r²SCAN predicts that Ga₃AlP₃N (Pmm2) has an energy of mixing from Ga3AlN4 and Ga3AlP4 in the Pmm2 structure of 113.0 meV/atom.
LAK predicts that ordered Ga₁.₅Al₀.₅PN (Pmm2) (remark: doubtful: it includes the strain energy of another functional's geometry) has an energy of mixing from Ga3AlN4 and Ga3AlP4 in the Pmm2 structure of 272.4 meV/atom.